- ScSb2S4Br (space group C2/m): HSE06 volumetric mass density 4.086 g cm⁻³, nearest-neighbor distance averaged over all atoms 2.642 Å, cell length a 12.83 Å, unit-cell parameter b 3.730 Å, c lattice constant 9.773 Å, conventional unit-cell parameter β 120.3 degrees